DFT results

Nd$_2$PbS$_4$(100) surface in I$\bar{4}$2d, no. 122 by r2SCAN => specific surface energy 0.52 J m⁻²
La4InS3 in Pm-3m, compare: mixture by LDA => volume V calculated within the local density approximation (LDA) 26.23 A^3/atom, LDA formation energy -1.727 eV atom⁻¹
AgBiSe2 in Fd-3m, temperature: 600, bands: hse06, carriers: electrons, doping: 19 by r²SCAN's bands fitted to HSE06's (with spin-orbit coupling) => E$_{CBM}$ − E$_{VBM}$ of the bands used (HSE06+SOC) 0.65 eV
TiSCl in Pmmn by r²SCAN+rVV10 => largest atom-resolved magnetic moment 0.52 μB, net magnetization 0.00 T, magnitude of the spin polarization at the Fermi level 0.00 %, E(lowest non-FM order) − E(FM) -13 meV per magnetic atom
NiMgO$_2$ in P4/mmm, no. 123, temperature: 300, grain: 20 by r²SCAN+U => four-phonon contribution to the total scattering rate of heat-carrying phonons at room temperature (BTE, r2SCAN+U) 7.2 %, phonon mean free path at 50% cumulative lattice thermal conductivity at room temperature (BTE, r2SCAN+U) 288.3 nm
(SF$_3$)(BF$_4$) (trifluorosulfonium tetrafluoroborate) in P23, no. 195 by HSE06+D3 => total magnetic moment per atom 0.00 Bohr magnetons per atom
marcasite-type ruthenium ditelluride in Pnnm, no. 58 by Boltzmann transport with scattering in proportion to the density of states (r²SCAN's bands fitted to HSE06's, with spin-orbit coupling) => Seebeck coefficient at 600 K and an electron concentration of 10²¹ cm⁻³ with a scattering rate proportional to the density of states -70 μV/K, p-type Seebeck coefficient S (p = 10²¹ cm⁻³, T = 600 K, τ⁻¹ ∝ DOS) -13 μV/K
Sc4TaNb3O16 in Pmm2 by r2SCAN => density ρ 5.21 g/cc, E$_{hull}$ (compound itself excluded from the hull) 35 meV atom⁻¹, cohesive energy E$_c$ 7.06 eV atom⁻¹
AlMo$_2$Si$_3$(10$\bar{1}$2) surface in P3$_1$12, no. 151 by r2SCAN => specific surface energy 2.26 J m⁻²
ordered Hf$_{0.5}$Zr$_{0.5}$O$_2$ in P2/c, no. 13 by r2SCAN (remark: without LO-TO splitting) => ω$_{max}$(Γ) 777 cm-1
RbNa3Ta2W2O12 in R-3m by r2SCAN => volume per atom 12.2 A^3/atom
Sn$_2$MgCaTe$_4$ in P4mm, no. 99 by r²SCAN+rVV10 => density ρ 5.49 g/cc, E$_{hull}$ (compound itself excluded from the hull) 47 meV atom⁻¹, cohesive energy E$_c$ 3.46 eV atom⁻¹
ordered Mg$_{0.5}$Hg$_{0.5}$SnP$_2$ in I$\bar{4}$, no. 82 by strained cells' levels (r²SCAN, without spin-orbit coupling) => valence-band deformation potential 1.4 eV
YGeSbTe4 in Pnma by r2SCAN => volume per atom 34.8 A^3/atom
Cs4Ba3Bi(CO3)4SeF3 in Pm by HSE06 => calculated VBM–CBM gap 1.78 eV
ordered Hg$_{0.5}$Zn$_{0.5}$BeS$_2$ in I$\bar{4}$2m, no. 121 by HSE06 => calculated VBM–CBM gap 3.13 eV